DFT results

Task: estimate the a calculation of masses (PBEsol's bands fitted to HSE06's, without spin-orbit coupling) result for CaB2C2 (space group I4/mcm) (carriers: electrons).
Answer: minimum vertical separation between the two lowest conduction bands near the CBM (HSE06) 3.00 eV